{"formula": "C12H8O4N2", "sg": "P-1, #2", "xc": "r²SCAN+rVV10", "DOS effective mass md* of the conduction band [m0]": 1.6, "NC (300 K) [cm^-3]": 5.2e+19, "energy offset of the second conduction band from the first [eV]": 0.92, "effective mass (holes) [m0]": 5.5, "hole DOS effective mass [m0]": 7.9, "effective density of states in the valence band at room temperature [cm^-3]": 5.6e+20}
{"formula": "barium holmium indium selenide (Ba2HoInSe5)", "sg": "Cmc21, #36", "xc": "r²SCAN+rVV10", "DOS effective mass md* of the conduction band [m0]": 0.28, "NC (300 K) [cm^-3]": 3.7e+18, "energy offset of the second conduction band from the first [eV]": 0.50, "effective mass (holes) [m0]": 1.0, "hole DOS effective mass [m0]": 1.3, "effective density of states in the valence band at room temperature [cm^-3]": 3.6e+19}